PET-OMAD-S (machine-learned potential) run on Li₄Y₃LuPt₄Ge₄ (space group P4̄3m) finished: formation energy = -0.85 eV atom⁻¹
r2SCAN meta-GGA run on AgCu (space group R-3m) finished: formation energy = 0.10 eV atom⁻¹
r²SCAN+SOC run on Ag₈SbP₂ (space group C2/m) (remark: doubtful: it includes the strain energy of another functional's geometry) finished: formation energy = 0.12 eV atom⁻¹
r2SCAN meta-GGA run on Co2NiAl3 (space group P4/mmm) finished: formation energy = -0.57 eV atom⁻¹
rev-vdW-DF2 run on Na4InRh3Se8 (space group R-3m) (remark: doubtful: it includes the strain energy of another functional's geometry) finished: formation energy = -0.68 eV atom⁻¹
GGA-PBEsol run on HfNbMn₂ (space group P4/mmm) finished: formation energy = -0.17 eV atom⁻¹
r2SCAN meta-GGA run on MgSeO3 (space group Pnma) finished: formation energy = -1.80 eV atom⁻¹ [measured: MgSeO3 (phase not stated): formation enthalpy -900.34 kJ/mol, or -1.8663 eV/atom (298.15 K, solution calorimetry)]
DFT-LDA run on YPt₃As (space group I4mm) (remark: doubtful: it includes the strain energy of another functional's geometry) finished: formation energy = -0.84 eV atom⁻¹
DFT-LDA run on Ta3Al2C (space group P4132) (remark: doubtful: it includes the strain energy of another functional's geometry) finished: formation energy = -0.48 eV atom⁻¹
r²SCAN+rVV10 run on FePtNi₂ (space group Pm) (remark: doubtful: it includes the strain energy of another functional's geometry) finished: formation energy = -0.19 eV atom⁻¹
HSE06 hybrid DFT run on FrNaH2 (space group P4/nmm) finished: formation energy = -0.16 eV atom⁻¹
GGA-PBEsol run on BaRhIn₂ (space group Cmcm) finished: formation energy = -0.49 eV atom⁻¹
r2SCAN meta-GGA run on In3S4 (space group Cmmm) finished: formation energy = -0.71 eV atom⁻¹
HSE06 hybrid DFT run on MgPbS₂ (space group R3̄m) finished: formation energy = -1.01 eV atom⁻¹
r2SCAN meta-GGA run on Nb₅MoSn₂ (space group P4̄m2) finished: formation energy = -0.21 eV atom⁻¹
GGA-PBEsol run on RuN₂ (space group Pnnm) finished: formation energy = 0.17 eV atom⁻¹